Simulation summary

crystal	space group	system	functional	result	experimental value
ordered PtGe0.5Si0.5	Pmma	-1.5% biaxial strain in the (001) plane	PET-OMat-S (machine-learned potential)	strain energy E_s 5.069 meV per atom; mean in-plane stress (negative in compression) -3.523 GPa	-
Y2AlBN4	Cm	-	HSE06@PBE	calculated E_g (direct) 3.373 eV	-
CoPd3Bi4	Cmc21	-	GGA-PBE	formation energy -0.12 eV atom⁻¹	-
HgCr2S4	Fd-3m	-	GGA-PBE	cell volume per atom 19.7 A^3/atom	-
CuAu-ordered In0.5Ga0.5Sb	-	-	PBE+D3(BJ)	cell volume per atom 31.9 A^3/atom	-
RbNiCl3	P63/mmc	-0.75% biaxial strain in the (0001) plane	GGA-PBE	magnetic moment per atom 0.40 μB/atom	-
La4S5O	Cm	-2.4% biaxial strain in the (001) plane	HSE06@PBE	calculated E_g (direct) 3.488 eV	-
ordered Sc0.5In0.5N	R-3m	-	GGA-PBEsol	lattice parameter a 3.234 Å; lattice parameter c 31.38 Å; density 6.584 g/cc; ⟨d_NN⟩ 2.266 Å; shortest N–X distance (X in the first shell) 2.234 Å; maximum first-shell N–neighbour separation r_max 2.312 Å	-
AsIn3O6	R3	-	SevenNet-0 (machine-learned potential)	K_0 98 GPa	-
Sn2Ge2SSe3	Pm	-	r²SCAN	calculated E_g (direct) 0.977 eV	-
2H-SnS2	P-3m1	+1.2% biaxial strain in the (0001) plane	HSE06@PBE	calculated band gap 1.92 eV	unstrained SnS2 (berndtite, P-3m1): band gap 2.1 eV
GeS2	Ibam	+1.2% biaxial strain in the (001) plane	HSE06+D3(BJ)	calculated E_g (direct) 3.248 eV	-
SnSi2O6	C222	on the lattice of GeSi2O6	HSE06@PBE	calculated band gap 5.20 eV	-
FeCr2PtO6	Cmmm	-	PBE+U	formation energy -1.75 eV atom⁻¹	-
ZrTe2O8	-	sheet, on the lattice of ZrMo2O8	revPBE	calculated band gap 2.49 eV	-
Na2SrGeS4	I-42m	-3% uniaxial strain along [001]	GGA-PBEsol	strain energy E_s 3.992 meV per atom; uniaxial stress σ (positive in tension) -1.733 GPa	-